Computed values

At the r2SCAN meta-GGA level, Ag₂CuSb (P4/mmm) shows a number of electrons in occupied 4d states per Ag atom of 9.8, an Ag 4d-band center vs. E_F (occupied states) of -5.15 eV, a number of electrons in occupied 3d states per Cu atom of 9.8, a Cu 3d-band center vs. E_F (occupied states) of -2.80 eV, a number of electrons in occupied 5s states per Sb atom of 1.8 and a Sb 5s-band center vs. E_F (occupied states) of -9.62 eV. At the r2SCAN meta-GGA level, Na3ScRh2O6 (C2/m) shows a number of electrons in occupied 3d states per Sc atom of 1.2, a centre of gravity of the occupied Sc 3d states with respect to the top of the valence band of -4.22 eV, a number of electrons in occupied 4d states per Rh atom of 7.4, a centre of gravity of the occupied Rh 4d states with respect to the top of the valence band of -2.31 eV, a number of electrons in occupied 2p states per O atom of 5.0 and a centre of gravity of the occupied O 2p states with respect to the top of the valence band of -3.93 eV.